Calculated properties

## Ruddlesden-Popper Sr₅Ti₄O₁₃ with 2 La_Sr + 2 Na_Sr in a supercell of 2 formula units, lowest-energy arrangement found, stress-free, space group P1, axes of the ideal Ruddlesden-Popper cell with a ≤ b, single domain at 0 K, clamped strain
r2SCAN+rVV10 with PBEsol's Born charges and ε∞ results
remark: this method missed its lab check; a very soft mode makes the permittivity uncertain along one axis; its symmetry isn't settled; its force constants are noisier than usual
lower bound on the mean static permittivity: 100
lower bound on the static permittivity along a: 140
lower bound on the static permittivity along b: 130
lower bound on the static permittivity along c: 26.0